Calculated properties

Task: estimate the r²SCAN result for FeCo4Al3 (211) in Im-3m.
Answer: E_surf 2.69 J/m²

Q: What does r²SCAN give for TbAg8Al4 (101) in I4/mmm?
A: The E_surf is 0.85 J/m².

Q: What does r2SCAN+rVV10 give for the (201) surface of MgMnTe2 in P-4m2?
A: The E_surf is 0.61 J/m².

Task: estimate the r²SCAN result for ordered ZnSnAs1.5P0.5 (20-1) in C2.
Answer: E_surf 0.70 J/m²

Q: What does r²SCAN give for Ca4SnN4 (01-1) in P-1?
A: The E_surf is 1.07 J/m².

Task: estimate the RPBE result for ZrMn6Ge6 (10-10) in P6/mmm.
Answer: E_surf 1.41 J/m²

Task: estimate the r²SCAN result for the (111) surface of Ba2Ti3O8 in C2/m.
Answer: E_surf 0.57 J/m²

Task: estimate the r2SCAN+rVV10 result for wolframite InNbO4 (010).
Answer: E_surf 1.10 J/m²

Q: What does r2SCAN+U+rVV10 give for CaMg14FeO16 (001) in Pmmm?
A: The E_surf is 1.06 J/m².

Q: What does r2SCAN+rVV10 give for the (310) surface of YZr4N4 in I4/m?
A: The E_surf is 1.71 J/m².

Q: What does r²SCAN give for Cu2Si (11-21) in P-62m?
A: The E_surf is 0.86 J/m².

Task: estimate the r2SCAN+rVV10 result for PbCu2S2 (102) in Pnma (remark: may be polar).
Answer: E_surf 0.59 J/m²

Task: estimate the r²SCAN result for Mn3Co4Al (114) in I4/mmm.
Answer: E_surf 2.40 J/m²

Task: estimate the r²SCAN result for BiInTe (10-13) in P-3m1.
Answer: E_surf 0.42 J/m²

Q: What does r²SCAN give for Rh5Pt4 (301) in I4/mmm?
A: The E_surf is 1.94 J/m².

Q: What does r²SCAN give for Cu2InBSe4 (102) in I-42m?
A: The E_surf is 0.33 J/m².

Q: What does r²SCAN give for Zr4Zn2O (20-3) in C2/m?
A: The E_surf is 1.74 J/m².

Task: estimate the r²SCAN result for the (310) surface of SrMg16Al12 in I-43m.
Answer: E_surf 0.80 J/m²

Task: estimate the r²SCAN result for SrNiGe3 (103) in I4mm (spin-paired calculation).
Answer: E_surf 0.93 J/m²

Task: estimate the r2SCAN+rVV10 result for CaRhIn (101) in Pnma.
Answer: E_surf 1.10 J/m²

Q: What does r²SCAN give for the (010) surface of Ba(BrO3)2 in C2/c?
A: The E_surf is 0.28 J/m².

Q: What does r²SCAN give for the (11-23) surface of KGaGe in P63/mmc?
A: The E_surf is 0.59 J/m².

Task: estimate the r²SCAN result for Ti2MoB2 (301) in P4/mbm.
Answer: E_surf 3.11 J/m²

Task: estimate the r²SCAN result for the (11-20) surface of PrPt3Cu2 in P6/mmm.
Answer: E_surf 1.63 J/m²